- beta-Si3N4 [P63/m], O on N's site next to interstitial O, charge -1, on the N site with 3 Si at 1.73 Å, atom: Si with 1 O at 1.61 Å and 3 N at 1.73 to 1.75 Å, part of the defect: HSE06 ΔSCF on r2SCAN geometries (remark: such values missed their lab check; the frozen core may make Si's shifts 10 to 20% too large) Si 2p XPS chemical shift relative to the defect-free host -0.86 eV
- gaseous In(acac), name: (acetylacetonato)indium: ωB97M-V//ωB97X-D3(BJ) C 2p weight in the hole orbital created by vertical ionization 61 %, O 2p weight in the hole orbital created by vertical ionization 33 %, root-mean-square radius of the orbital emptied on vertical ionisation 1.7 Å
- single-layer MoS₂, one impact of a neutral 15 eV Ar atom, at normal incidence, aiming point 0.1 Å from the center of the largest gap between surface atoms, line of incidence 1.73 and 1.87 Å from two surface S atoms, substrate at 0 K, depths relative to the highest substrate atom, positive into the substrate: r2SCAN molecular dynamics (remark: one trajectory, not a mean) kinetic energy of the substrate at t = 78.1 fs 2.94 eV, kinetic energy of the substrate at t = 93.9 fs 3.02 eV, kinetic energy of the substrate at t = 106.7 fs 3.69 eV, kinetic energy of the substrate at t = 119.1 fs 3.20 eV, kinetic energy of the substrate at t = 161.2 fs 5.15 eV
- aqueous complexation reaction [Ru(H₂O)₆]³⁺ + HS⁻ = [Ru(HS)(H₂O)₅]²⁺ + H₂O, ligand, in any protonation state: sulfide: PBE0-D3(BJ)/SMD//B3LYP-D4 with 12 explicit outer waters (remark: the same calculation in ωB97M-V/SMD missed its lab check; the method's mean absolute error on like measurements is 2.2 log units) log K for binding at 25 °C 11.5
- gas-phase CH₄ oxidative addition at the rhodium center of [Rh(acac)(CO)] affording [RhH(acac)(CH₃)(CO)], acac: acetylacetonate: ωB97M-V//ωB97X-D3(BJ) (remark: this method missed its lab check on activation energies) enthalpy change at 298 K from the separated reactants to the singlet activated complex of step 2 of 2 -18.2 kJ/mol
- CH₂CCHCCH₂_ad → CH₂CCHCCH_ad + H_ad on PtSi (011) (Si-terminated, axes b < a < c): rev-vdW-DF2 transition-state C–H bond length for the bond being broken 1.67 Å, magnitude of the imaginary frequency at the transition state in the rigid-slab approximation 1162 1/cm, Bader charge on the adsorbate in the transition state (net) -2.21 e, ΔZPE‡ (forward) -0.17 eV
- the gas-phase dissociation In(OH)2⁻ → In(OH) + OH⁻: ωB97M-V//ωB97X-D3(BJ) (remark: not checked against measurements) energy change on dissociation at 0 K 2.41 eV
- single Ru adatom on the W_0.75In_0.25 top layer of W(110): transition-state theory on PBEsol with r2SCAN+rVV10's prefactor (remark: not checked against measurements; the added element's arrangement is assumed) k_hop per path along the easiest direction (T = 25 °C) 1.9e-19 s⁻¹, k_hop per path along the easiest direction (T = 100 °C) 3.5e-13 s⁻¹, k_hop per path along the easiest direction (T = 250 °C) 4.7e-06 s⁻¹, k_hop per path along the easiest direction (T = 400 °C) 0.042 s⁻¹
- a-SiO₂ (4.1 OH/nm²), reaction O-H* + Ru(EtCp)2 → O-Ru(EtCp)* + EtCpH (Ru(EtCp)2 = bis(ethylcyclopentadienyl)ruthenium) at a full inhibitor layer of tris(dimethylamino)(methyl)silane (bound by SiMe(NMe2)3 + H* → SiC5H15N2* + C2H7N; 1.4 per nm²), less one molecule per cell,, 1.45 nm² supercell, gas pressure 10 Pa: transition-state theory on r2SCAN+rVV10 (remark: not checked against measurements; one patch of a glass that a learned potential made; the slab has a lower form; with estimated vibrations) lg(k_des/s⁻¹) for gaseous product desorption, T = 250 °C -2.7, log10(forward TOF / s⁻¹) at 250 °C, without the back reaction -10.2
- CH3CCHC adsorbed on Ni/Si-terminated NiSi(111): rev-vdW-DF2 (remark: this method missed its lab check) formation energy (reference species: CH₄(g), H₂(g)) 3.79 eV
- an isolated pair of neutral Si and Re atoms, lowest electronic state found, positive if the Re end is positive: scalar-relativistic r2SCAN dipole moment at R = 0.25 Å 1.03 D, dipole moment at R = 0.3 Å -0.20 D, dipole moment at R = 0.35 Å -1.18 D, dipole moment at R = 0.4 Å -0.98 D, dipole moment at R = 0.45 Å -0.51 D, dipole moment at R = 0.5 Å 1.58 D
- the gas-phase reaction BMe2(NEt2) → BMe2(NHEt) + C2H4: ωB97M-V//PBE0-D3(BJ) (remark: not checked against measurements) enthalpy of reaction at 298 K 73.2 kJ/mol, free energy change ΔG for the reaction at 298 K, 1 bar 22 kJ/mol, free energy change ΔG for the reaction at 500 K, 1 bar -14 kJ/mol, free energy change ΔG for the reaction at 700 K, 1 bar -49 kJ/mol
- Si vacancy (V_Si) near the interface of a coherent Si₀.₇₅Ge₀.₂₅ film on Si(001), 4.8 Å deep in Si₀.₇₅Ge₀.₂₅, measured from interface 1, 4-fold coordinated by Si: HSE06 (remark: one site in one model; the defect moves or rebonds away from this site; this method missed its lab check) isotropic 29Si hyperfine parameter at the most spin-polarized atom in charge state +1 -256.8 MHz
- 3C-silicon carbide, N replacing C, charge +1, defect conc. 1E20 cm-3, w/o free-carrier scattering: HSE06 (partly with r2SCAN force constants) + T-matrix and Boltzmann transport (remark: the same calculation in r2SCAN missed its lab check on dopants that give free carriers; the defect's scattering is probably a little low; the change in the bonds probably reaches beyond the atoms calculated) average inverse relaxation time for phonon-defect scattering at 2 THz (force-constant change ΔK only) 0.0012 ns⁻¹, average inverse relaxation time for phonon-defect scattering at 3 THz (force-constant change ΔK only) 0.0075 ns⁻¹, average inverse relaxation time for phonon-defect scattering at 4 THz (force-constant change ΔK only) 0.032 ns⁻¹, average inverse relaxation time for phonon-defect scattering at 6 THz (force-constant change ΔK only) 0.28 ns⁻¹, average inverse relaxation time for phonon-defect scattering at 8 THz (force-constant change ΔK only) 1.5 ns⁻¹, average inverse relaxation time for phonon-defect scattering at 12 THz (force-constant change ΔK only) 9.8 ns⁻¹
- gas-phase dissociative electron attachment e⁻ + Ga(CH2SiMe3)Cl2 → Ga(CH2SiMe3)Cl + Cl⁻: r2SCAN-D4//ωB97X-D3(BJ) (remark: not checked against measurements) E_th (thermochemical, 0 K) 0.76 eV
- gaseous Al(Me-amd)(C2H5)2, Me-amd: N,N'-dimethylacetamidinate: PBE0-D3(BJ) Al–C distance, centre to ligand 1.97 Å, Al–N distance, centre to ligand 1.941 Å, q_IAO(Al) of the central atom 1.12 e, Bader partial charge on the central aluminum atom 2.37 e